Calculated properties

According to DFT-r2SCAN, Zr2TiO6 (space group P2_12_12_1) has a net magnetization of 0.00 μB/atom.
According to r2SCAN+U, Y3TiO6 (space group C2/m) has a net magnetization of 0.00 μB/atom.
According to r2SCAN+U, V2SiO4 (space group Fddd) has a net magnetization of 0.00 μB/atom.
At the r2SCAN+U level, Mn2Au2O5 (space group P-1) (remark: the magnetic order is undecided) shows a net magnetization of 0.71 μB/atom.
According to r2SCAN+U, CuVF4 (space group P1) has a net magnetization of 0.28 μB/atom.
At the r2SCAN+U level, BaPbCr2O5 (space group P4/nmm) shows a net magnetization of 0.00 μB/atom.
According to DFT-r2SCAN, Ti3Mo (space group Immm) has a net magnetization of 0.00 μB/atom.
At the DFT-r2SCAN level, Sb(TeO3)Cl (space group R32) shows a net magnetization of 0.00 μB/atom.
According to DFT-r2SCAN, Co3NiPdPtCu4 (space group P4/mmm) (remark: the magnetic order is undecided) has a net magnetization of 0.66 μB/atom.
According to DFT-r2SCAN, MoCoPt2 (space group Cmcm) has a net magnetization of 0.00 μB/atom.
At the DFT-r2SCAN level, Ba3Cu2Ga (space group P21/m) shows a net magnetization of 0.00 μB/atom.
According to DFT-r2SCAN, Ti6Fe24AlSi17 (space group Immm) has a net magnetization of 0.00 μB/atom.
At the DFT-r2SCAN level, Re2Si (space group Fddd) shows a net magnetization of 0.00 μB/atom.
At the DFT-r2SCAN level, SrCoSb2S5 (space group P2_1/c) shows a net magnetization of 0.00 μB/atom.
According to DFT-r2SCAN, Al3NbO6 (space group P2_1/m) has a net magnetization of 0.00 μB/atom.
According to DFT-r2SCAN, MnAl2Sn (space group P-1) has a net magnetization of 0.00 μB/atom.
At the DFT-r2SCAN level, CaTiSe2 (space group R-3m) shows a net magnetization of 0.00 μB/atom.
When TbMo2Fe10 (ThMn12 type, I4/mmm) is measured, the saturation moment per atom is 0.377 μB (4.2 K). At the DFT-PBEsol level, TbMo2Fe10 (space group Immm) (remark: 4f moments left out) shows a net magnetization of 1.26 μB/atom.
According to DFT-r2SCAN, BaMnRuH6 (space group Cc) has a net magnetization of 0.00 μB/atom.
According to r2SCAN+U, Mn(NO3)2 (space group Pa-3) has a net magnetization of 0.00 μB/atom.
At the DFT-HSE06 level, Mg3VO4 (space group P2/m) shows a net magnetization of 0.00 μB/atom.
According to r2SCAN+rVV10, cubic barium chloride (space group Fm-3m) has a net magnetization of 0.00 μB/atom.
At the r2SCAN+rVV10 level, YCu3Sb3 (space group P4/nmm) shows a net magnetization of 0.00 μB/atom.
At the r2SCAN+rVV10 level, gallium bismuthide (space group Pnnm) shows a net magnetization of 0.00 μB/atom.